Within DFT-LDA, carbon at the phosphorus position (site 2 of 2) in rhombohedral Ga5P2As3 (R3m) (1 in 8) (remark: doubtful: it includes the strain energy of another functional's geometry) is found to have a substitutional energy of 3.0 eV.